First-principles data

According to r²SCAN, an O atom (bonded to 1 Ga and 2 Zn at 1.78 to 1.96 Å) in amorphous gallium zinc oxide with an atomic Ga:Zn ratio of 1:1 (quenched sample no. 4, free of defects) (remark: such values missed their lab check; a learned potential made the glass) has a ¹⁷O quadrupolar coupling constant C_Q of 4.31 MHz and an electric field gradient asymmetry parameter of 0.88.